{"formula": "step AlH₂(ad) + [Ni(tmeda)Cl₂](ad) → AlH₂Cl(ad) + [Ni(tmeda)Cl](ad) at the Al/Ni-terminated (110) face of NiAl", "case": "tmeda: tetramethylethylenediamine", "xc": "optB88-vdW//rev-vdW-DF2", "remark": "this method puts whole depositions too far uphill", "ΔEr (each adsorbed species calculated separately) [eV]": -1.40}
{"formula": "reaction PtCl2(CO)2* + Si* → PtCl(CO)2* + SiCl* on Si-terminated PtSi(011) (axes b < a < c)", "xc": "optB88-vdW//rev-vdW-DF2", "remark": "this method puts whole depositions too far uphill; a pose with a barely broken bond is lower; a bond is so stretched that an adsorbate may be little more than its pieces", "ΔEr (each adsorbed species calculated separately) [eV]": -1.03}
{"formula": "surface reaction cyclo[CCHCHCHCH](ads) → cyclo[CCCHCHCH](ads) + H(ads) on Mo(110)", "xc": "rev-vdW-DF2", "remark": "not checked against measurements", "ΔEr (each adsorbed species calculated separately) [eV]": -0.54}
{"formula": "CH₃CHCH₂* dissociation to CH₂CHCH₂* + H* on the CoSi(100) surface exposing both Co and Si", "xc": "rev-vdW-DF2", "remark": "not checked against measurements", "ΔEr (each adsorbed species calculated separately) [eV]": 0.11}
{"formula": "surface step (CH₃)₂NNH₂* + O* → CH₃N(CH₂)NH₂* + OH* on the (110) face of tungsten", "xc": "rev-vdW-DF2", "remark": "not checked against measurements", "ΔEr (each adsorbed species calculated separately) [eV]": 0.41}
{"formula": "the reaction CHNH* → HCN* + H* on Mo/N-terminated β-Mo2N(001)", "xc": "optB88-vdW//rev-vdW-DF2", "remark": "not checked against measurements", "ΔEr (each adsorbed species calculated separately) [eV]": 0.07}
{"formula": "AlCl₃(a) → AlCl₂(a) + Cl(a) on the Al-terminated (110) face of Al₃Ta", "xc": "optB88-vdW//rev-vdW-DF2", "remark": "this method puts whole depositions too far uphill", "ΔEr (each adsorbed species calculated separately) [eV]": 0.50}
{"formula": "surface reaction cyclo[CH₂CH₂CH₂CH₂CH₂CH₂](ads) → cyclo[CH₂CH₂CH₂CH₂CH₂CH](ads) + H(ads) on Ru(0001)", "xc": "rev-vdW-DF2", "remark": "not checked against measurements", "ΔEr (each adsorbed species calculated separately) [eV]": -0.12}
{"formula": "the reaction Al(CH3CH(CH2)CH3)F* → Al(CH3CH(CH2)CH3)* + F* on Al/Ir-terminated IrAl(110)", "xc": "rev-vdW-DF2", "remark": "this method puts whole depositions too far uphill", "ΔEr (each adsorbed species calculated separately) [eV]": 0.85}
{"formula": "the reaction cyclo[CH2CH2CHCHCH]* → CpH* + H* on Si-terminated C49-TiSi2(021) (axes a < c < b)", "xc": "optB88-vdW//rev-vdW-DF2", "remark": "not checked against measurements", "ΔEr (each adsorbed species calculated separately) [eV]": 0.11}
{"formula": "Langmuir–Hinshelwood step acac(ad) + O(ad) → CH₃C(O)CHC(CH₂)O(ad) + OH(ad) on Ni(111)", "case": "acac: acetylacetonate", "xc": "RPBE//rev-vdW-DF2", "remark": "not checked against measurements", "ΔEr (each adsorbed species calculated separately) [eV]": 0.23}
{"formula": "dissociation of adsorbed NH₃ into adsorbed NH₂ and H on Rh(111)", "xc": "rev-vdW-DF2", "remark": "not checked against measurements", "ΔEr (each adsorbed species calculated separately) [eV]": 0.13}
{"formula": "α-Al₂O₃(0001), hydroxylated, 15.3 bridging OH groups/nm²", "case": "reaction O-H* + O-SiMe2(NMe2)* → (O)2SiMe2* + HNMe2 (later ligand exchange; following O-H* + SiMe2(NMe2)2 → O-SiMe2(NMe2)* + HNMe2; the grafted Si is bonded to one O of the surface), surface supercell of 1.37 nm²", "xc": "rev-vdW-DF2//r²SCAN+rVV10", "remark": "not checked against measurements", "reaction energy to the separated products [eV]": 0.47, "E_rxn, adsorbed final state, no desorption [eV]": 0.08, "desorption energy of the gaseous product [eV]": 0.39}
{"formula": "a-SiO₂ with an OH site density of 4.1 sites/nm²", "case": "reaction O-H* + Ta(NMe2)5 → O-Ta(NMe2)4* + HNMe2 (Ta(NMe2)5 = pentakis(dimethylamido)tantalum) at a full inhibitor layer of (dimethylamino)trimethylsilane (bound by SiMe3(NMe2) + H* → SiC3H9* + C2H7N; 2.8 per nm²), supercell area of 1.45 nm²", "xc": "rev-vdW-DF2//r²SCAN+rVV10", "remark": "not checked against measurements; one patch of a glass that a learned potential made; the slab has a lower form", "energy of the adsorbed products relative to the separated reactants [eV]": 2.81, "reaction energy including product desorption, relative to the separated reactants [eV]": 1.86}
{"formula": "BF* + H* → HF* + B* on Ir(211)", "xc": "r²SCAN+rVV10//rev-vdW-DF2", "remark": "not checked against measurements", "ΔEr (each adsorbed species calculated separately) [eV]": 1.87}
{"formula": "dissociation of adsorbed AlCl₃ into adsorbed AlCl₂ and Cl on Cu(111)", "xc": "rev-vdW-DF2", "remark": "this method puts whole depositions too far uphill", "ΔEr (each adsorbed species calculated separately) [eV]": 0.14}
{"formula": "Si₀.₇₅Ge₀.₂₅(001)-2×1 with H surface coverage, in-plane lattice constant fixed to that of Si (ε = −1.0%)", "case": "reaction BH3(g) + H* → BH2* + H2(g) (exchange with a surface group; the two bonds swap partners) at a surface Si atom, surface supercell of 2.36 nm²", "xc": "HSE06-D3(BJ)//r²SCAN+rVV10", "remark": "not checked against measurements; one random arrangement of the alloy; other bonds change too", "E_rxn (separated products vs. separated reactants) [eV]": -0.15}
{"formula": "H/Si(001)-(2×1)", "case": "reaction SiH2(g) + H* → SiH3* (insertion in a surface bond) at a surface Si atom, surface supercell of 2.36 nm²", "xc": "ωB97M-V//r²SCAN+rVV10", "remark": "not checked against measurements; a structure isn't fully relaxed", "reaction energy relative to the separated reactants [eV]": -2.68}
{"formula": "glassy LaAlO₃", "case": "reaction La-O + NH3 → La-NH2 + H-O of one molecule with one La-O bond, one typical site: 2.33 Å bond, attacked La with 7 O neighbors, leaving O with 1 Al and 2 La neighbors, angles to the bond 98° and 131°", "xc": "r²SCAN on r²SCAN+rVV10 geometries", "remark": "the same calculation in r2SCAN+rVV10 missed its lab check on reaction energies; a learned potential made the glass; other bonds change too; the search is unsure in glasses with a metal", "reaction energy ΔE referenced to the isolated molecule and the bare glass, negative if favorable [eV]": 1.56}
{"formula": "reaction of adsorbed MoI₄ with adsorbed Si to form adsorbed MoI₃ and adsorbed SiI on the Si-terminated (110) facet of Mo₅Si₃", "xc": "RPBE//rev-vdW-DF2", "remark": "this method puts whole depositions too far uphill", "ΔEr (each adsorbed species calculated separately) [eV]": -1.92}
{"formula": "Al(C₂H₅)₃I* ⟶ Al(C₂H₅)₃* + I* at the Al-terminated (110) facet of γ-phase TiAl", "xc": "r²SCAN+rVV10//rev-vdW-DF2", "remark": "this method puts whole depositions too far uphill; the slab's lower magnetic state isn't used", "ΔEr (each adsorbed species calculated separately) [eV]": -0.32}
{"formula": "the reaction Ti(CH3CH(CH3)OH)(CH3CH(CH3)O)2N* → Ti(CH3CH(CH3)O)2N* + CH3CH(CH3)OH* on N/Ti-terminated TiN(100)", "xc": "RPBE//rev-vdW-DF2", "remark": "this method puts whole depositions too far uphill", "ΔEr (each adsorbed species calculated separately) [eV]": -0.03}
{"formula": "the reaction Al(CH3CH(CH2)CH3)2* + TiCpCl3* → Al(CH3CH(CH2)CH3)2Cl* + TiCpCl2* on Al-terminated Al3Ti(110)", "xc": "optB88-vdW//rev-vdW-DF2", "remark": "this method puts whole depositions too far uphill", "ΔEr (each adsorbed species calculated separately) [eV]": -0.83}
{"formula": "decomposition of adsorbed RhCl(CO) to adsorbed RhCl and adsorbed CO on Al/Rh-terminated RhAl(110)", "xc": "optB88-vdW//rev-vdW-DF2", "remark": "this method puts whole depositions too far uphill", "ΔEr (each adsorbed species calculated separately) [eV]": 0.56}